DFT results

Compound & Space group & System & Theory & Remark & Surface energy γ [J/m^2] \\
\hline
(0001) trigonal Te surface & - & 8.0 Å slab & r²SCAN & doubtful: it includes the strain energy of another functional's geometry & 0.6 \\
ScInN2 & P4/mmm & (110) surface, 9.1 Å film & CHGNet 0.3.0 (machine-learned potential) & - & 0.3 \\
η2-AlCu & C2/m & (100) surface, 15.9 Å film & MACE-MPA-0 (machine-learned potential) & - & 1.4 \\
(100) Pd1 Pt1 Si2 surface & Pmn2$_{1}$ & 5.3 Å slab & PET-OMAD-S (machine-learned potential) & - & 1.6 \\